Simulation summary

Task: estimate the SevenNet-0 (machine-learned potential) result for Sn2Pb2TeS3 (P4/mmm).
Answer: ΔEf -0.37 eV/atom

Q: What does r2SCAN give for Cd incorporated on the Cu sublattice (CdCu) in LuCu2O4 (lutetium copper oxide) (I4_1/a) (1 of 8 replaced)?
A: The D(E) averaged from about 0.4 eV below to about 0.4 eV above EF is 0.132 states/eV per atom, the spin polarization P close to the Fermi level is 49.14 %, the cell spin magnetic moment is 3 μ_B and the maximum spin magnetic moment on a single atom is 0.582 μ_B.

Task: estimate the r2SCAN result for Bi incorporated on the Ga sublattice (BiGa) (site 1 of 2) in 2H epsilon-GaSe (1 of 16 replaced) (remark: doubtful: it includes the strain energy of another functional's geometry).
Answer: energy of substitution 2.45 eV

Task: estimate the r2SCAN result for a (110) slab of Zr3Nb2N5 (zirconium niobium nitride) (C2/m) (t_film = 12.0 Å).
Answer: average nearest-neighbor distance ⟨dNN⟩ 2.137 Å, height difference between the highest and lowest nuclei in the film 11.12 Å and shortest interatomic contact 1.893 Å

Q: What does r2SCAN give for the (110) surface of NbCoNiAl (F-43m) (4.2 Å film)?
A: The D(E) averaged from about 0.2 eV below to about 0.2 eV above EF is 0.506 states/eV per atom, the spin polarization P close to the Fermi level is -40.56 % and the maximum spin magnetic moment on a single atom is 1.211 μ_B.

Task: estimate the PBEsol result for SnGe2 (tin germanide) (I4_1/amd).
Answer: D(E) averaged from about 0.2 eV below to about 0.2 eV above EF 0.085 states/eV per atom

Task: estimate the PBEsol result for intermetallic La3CoAl3Sn2 (P-62m).
Answer: elastic stiffness constant C33 131.6 GPa, elastic stiffness constant C44 69.46 GPa, VRH Poisson's ratio 0.245, polycrystalline longitudinal sound velocity 4.580 km s⁻¹, transverse sound velocity vt of the polycrystalline aggregate 2.660 km s⁻¹ and elastic-constant Debye temperature TD 307.0 K

Task: estimate the r2SCAN-L result for Sb incorporated on the Te sublattice (SbTe) (site 2 of 3) in a sheet of TaHf2S3Te3 (1 of 9 replaced).
Answer: D(E) averaged from about 0.4 eV below to about 0.4 eV above EF 0.378 states/eV per atom

Q: What does r2SCAN+SOC give for a neutral vacancy on the Si sublattice (VSi) (site 1 of 3) in Zr2RhPt3Si4 (zirconium rhodium platinum silicide) (P-4m2) (40-atom simulation cell)?
A: The D(E) averaged from about 0.4 eV below to about 0.4 eV above EF is 0.326 states/eV per atom.

Task: estimate the PBEsol result for a (10-10) thin film of Ca3MnGa3Ge2 (calcium manganese gallium germanide) (~12 Å thick, indexed on the ordered crystal's axes, outermost Ca replaced by Mg).
Answer: average nearest-neighbor distance ⟨dNN⟩ 2.720 Å, thickness t measured between outermost atomic centres 10.55 Å and separation between a replacement atom and the closest atom in the rest of the thin film 2.707 Å

Task: estimate the PBEsol result for intermetallic Ir2Ni10CuAu3 (Pmmm).
Answer: ρ_calc 13.81 g cm⁻³, average nearest-neighbor distance ⟨dNN⟩ 2.538 Å, length of lattice vector a 5.222 Å, b 5.275 Å, cell length c 7.095 Å and average nearest-neighbor distance around Cu (CN = 12) 2.549 Å

Q: What does TM give for Tl incorporated on the In sublattice (TlIn) (site 2 of 2) in ordered Y3In0.75Al0.25 (P4/mmm) (1 of 6 replaced)?
A: The D(E) averaged from about 0.4 eV below to about 0.4 eV above EF is 1.238 states/eV per atom.

Task: estimate the BEEF-vdW result for S incorporated on the Te sublattice (STe) in kotulskite (PdTe) (1 of 16 replaced).
Answer: energy of substitution 0.60 eV

Task: estimate the r2SCAN+D3(BJ) result for Na incorporated on the Ge sublattice (NaGe) in Cu2GeS3 (Imm2) (1 of 5 replaced).
Answer: D(E) averaged from about 0.4 eV below to about 0.4 eV above EF 0.388 states/eV per atom

Q: What does rev-vdW-DF2 give for intermetallic Ti2Ru3Ga(10-10) surface (P-3m1) (t_film = 11.1 Å)?
A: The D(E) averaged from about 0.2 eV below to about 0.2 eV above EF is 0.476 states/eV per atom.

Q: What does PBEsol give for a neutral vacancy on the Ag sublattice (VAg) (site 1 of 4) in Ag3AsO4 (P-1) (32-atom cell, μi = μi(pure element))?
A: The ΔEf is 0.33 eV.